DFT results

Formula & Symmetry & System & Method & Remark & Result & lab value \\
\hline
(100)-oriented Ge5 Sn1 surface & #119 & 8.2 Å layer with hydrogen surface passivation & PBEsol & - & ionisation energy 4.35 eV & - \\
CuAg3 & Pm-3m & - & PET-MAD-S 1.6 (machine-learned potential) & - & G_H 45.35 GPa; Young's modulus E in the Hill approximation 117.6 GPa; enthalpy of mixing ΔH_mix with respect to pure Fm-3m silver and Fm-3m copper 88.07 meV atom⁻¹; Voigt-Reuss-Hill Poisson ratio ν_VRH 0.297; polycrystalline longitudinal elastic wave velocity v_l 3.948 km s⁻¹; polycrystalline transverse sound velocity 2.123 km s⁻¹ & - \\
YScIn2N4 & Cm & Pb substituting for In (site 1 of 2), 25% Pb & PBE & - & calculated gap between the highest occupied and lowest unoccupied levels 0.000 eV & - \\
Al6 Cu1 Ru5 & #65 & neutral Ru vacancy (site 1 of 3), supercell size: 24 atoms, reference: pure elements & SevenNet-l3i5 (machine-learned potential) & - & ΔE_f 1.03 eV & - \\
Fe2O3 & R-3c & (0001) surface, 8.8 Å film & rigid-ion Morse (force field) & - & surface energy γ 3.66 J/m^2 & Fe2O3 (haematite, R-3c): mean surface energy = 1.357 J/m² (surface free energy in vacuo) \\
Al1 In1 N6 Sc3 Y1 & #8 & - & PBE & - & average electron effective mass 0.39 m_e & - \\
K2GeAs2 & Ibam & neutral Ge vacancy, 30-atom cell & r2SCAN+D3(BJ) & - & net spin magnetic moment per cell 4 μ_B; max. atomic spin moment m_s 0.339 μ_B & - \\
Ge2 Ni1 Pd1 & #26 & - & PBE & doubtful: it includes the strain energy of another functional's geometry & formation energy from the elements -0.32 eV per atom & - \\